SevenNet-0 (machine-learned potential) gives Ta2InC (P63/mmc) a frequency of the lowest Γ-point optical mode (negative values denote imaginary frequencies) of 28.58 1/cm. vdW-DF3-opt2 gives CaSn2S3 (I4/mmm) (+1.5% strain applied along the [100] axis) a mean atomic volume of 24 Å3/atom. SCAN predicts that LiRuAs (P-62m) has an electronic density of states near the Fermi level (within about 0.2 eV) of 0.300 states/eV per atom. PET-OMAD-S (machine-learned potential) gives ordered Cd0.6Mg0.4S0.2Te0.8 (Imm2) (remark: without LO-TO splitting) a highest phonon wavenumber at q = 0 (without LO–TO splitting) of 284 1/cm.